First-principles data

Q: What does ωB97M-V//r2SCAN+rVV10 give for the reaction Ga* + F* + CH3OH(g) → Ga(OCH3)* + HF(g) at a top Ga atom (originally bonded to 5 F) on GaF3(01-12) at its fivefold site (2.01 nm² cell) (remark: not checked against measurements)?
A: The reaction energy of the ligand's uptake is -0.28 eV.

Task: estimate the rev-vdW-DF2//r2SCAN+rVV10 result for the reaction InBr2* + F* + HBr(g) → InBr3* + HF(g) at a top In atom (originally bonded to 6 F) on (01-12) surface of InF3 (1.17 nm² supercell) (remark: not checked against measurements; a state may be metastable).
Answer: reaction energy of the ligand's uptake -0.03 eV

Q: What does ωB97M-V//r2SCAN+rVV10 give for the reaction Al(acac)2* + F* + Sn(acac)2(g) → Al(acac)3* + SnF(acac)(g) at a top Al atom (originally bonded to 3 F and 3 O) on fluorinated α-Al2O3(0001), with 10.2 F per nm² (in a rebuilt form of the surface, 1.37 nm² cell) (remark: not checked against measurements; a state may be metastable; crowded by its periodic images; the starting site has a lower form; the surface has many rebuilt forms, and lower ones may exist)?
A: The reaction energy of the ligand's uptake is -0.21 eV.

Task: estimate the RPBE//r2SCAN+rVV10 result for the reaction Hf* + F* + NH3(g) → Hf(NH2)* + HF(g) at a top Hf atom (originally bonded to already come out onto the surface, 6.3 Å from its site, and has 6 F) on F-terminated m-HfO2(-111) (18.3 F nm⁻²) (after surface restructuring, in a cell of 1.31 nm²) (remark: not checked against measurements; the surface has many rebuilt forms, and lower ones may exist; the surface is metastable, as it has a lower form).
Answer: reaction energy of the ligand's uptake 1.01 eV

Task: estimate the r2SCAN+rVV10 result for the reaction MgBr* + Cl* + HBr(g) → MgBr2* + HCl(g) at a top Mg atom (originally bonded to 5 Cl) on MgCl2(10-14) (1.56 nm² cell) (remark: not checked against measurements).
Answer: reaction energy of the ligand's uptake -0.01 eV

Q: What does HSE06-D3(BJ)//r2SCAN+rVV10 give for the reaction Hf* + F* + HCl(g) → HfCl* + HF(g) at the added Hf atom (originally bonded to 6 F) on HfF4(100) with one added HfF4 unit (1.52 nm² cell) (remark: not checked against measurements)?
A: The reaction energy of the ligand's uptake is 0.17 eV.

Task: estimate the HSE06-D3(BJ)//r2SCAN+rVV10 result for the reaction Zr* + F* + Hdmae(g) → Zr(dmae)* + HF(g) (dmae = 2-dimethylaminoethoxide) at a top Zr atom (originally bonded to 6 F) on β-ZrF4(100) (1.54 nm² cell) (remark: not checked against measurements).
Answer: reaction energy of the ligand's uptake -1.07 eV

Task: estimate the r2SCAN+rVV10 result for the reaction Hf(NMe2)2* + F* + Ga(NMe2)3(g) → Hf(NMe2)3* + GaF(NMe2)2(g) at a top Hf atom (originally bonded to already come out onto the surface, 6.3 Å from its site, and has 6 F) on F-terminated m-HfO2(-111) (18.3 F nm⁻²) (after surface restructuring, in a cell of 1.31 nm²) (remark: not checked against measurements; the surface has many rebuilt forms, and lower ones may exist; the surface is metastable, as it has a lower form).
Answer: reaction energy of the ligand's uptake 0.39 eV

Task: estimate the ωB97M-V//r2SCAN+rVV10 result for the reaction Al(CO)* + CO(g) → Al(CO)2* at a top Al atom (originally bonded to 4 F and 2 O) on amorphous AlOF (a-AlOF) (after surface restructuring, in a cell of 1.39 nm²) (remark: not checked against measurements; a state may be metastable; one site of one small amorphous model).
Answer: reaction energy of the ligand's uptake 1.08 eV

Q: What does RPBE//r2SCAN+rVV10 give for the reaction Y(OCH3)2* + F* + CH3OH(g) → Y(OCH3)3* + HF(g) at a top Y atom (originally bonded to 8 F) on (010) surface of YF3 (1.66 nm² supercell) (remark: not checked against measurements; a state may be metastable)?
A: The reaction energy of the ligand's uptake is 1.42 eV.

Task: estimate the ωB97M-V//r2SCAN+rVV10 result for the reaction ZnH* + F* + H2(g) → ZnH2* + HF(g) at a top Zn atom (originally bonded to 5 F) on (110) surface of ZnF2 (1.65 nm² supercell) (remark: not checked against measurements; a state may be metastable).
Answer: reaction energy of the ligand's uptake 1.41 eV

Q: What does HSE06-D3(BJ)//r2SCAN+rVV10 give for the reaction AlI* + F* + SiI4(g) → AlI2* + SiFI3(g) at a top Al atom (originally bonded to 5 F) on amorphous AlF3 (a-AlF3) (1.39 nm² supercell) (remark: not checked against measurements; one site of one small amorphous model)?
A: The reaction energy of the ligand's uptake is 0.02 eV.

Q: What does rev-vdW-DF2//r2SCAN+rVV10 give for the reaction Ga* + F* + HCl(g) → GaCl* + HF(g) at a top Ga atom (originally bonded to 3 F and 2 O) on fluorinated β-Ga2O3(010) with 11.6 F/nm² (1.37 nm² supercell) (remark: not checked against measurements; the surface is metastable, as it has a lower form)?
A: The reaction energy of the ligand's uptake is -0.39 eV.

Q: What does RPBE//r2SCAN+rVV10 give for the reaction MgCl* + F* + SiCl4(g) → MgCl2* + SiFCl3(g) at a top Mg atom (originally bonded to 5 F) on (110) surface of MgF2 (1.58 nm² supercell) (remark: not checked against measurements; a state may be metastable)?
A: The reaction energy of the ligand's uptake is 0.05 eV.

Task: estimate the HSE06-D3(BJ)//r2SCAN+rVV10 result for the reaction ZrBr* + F* + HBr(g) → ZrBr2* + HF(g) at a top Zr atom (originally bonded to 6 F) on ZrF4(100) in the β phase (1.54 nm² supercell) (remark: not checked against measurements; a state may be metastable).
Answer: reaction energy of the ligand's uptake 0.23 eV

Q: What does r2SCAN+rVV10 give for the reaction Zr* + CH3OH(g) → Zr(OCH3)* + H* (on O) at a top Zr atom (originally bonded to 6 O) on unmodified (-111) face of monoclinic-phase ZrO2 (1.33 nm² supercell) (remark: not checked against measurements)?
A: The reaction energy of the ligand's uptake is -1.76 eV.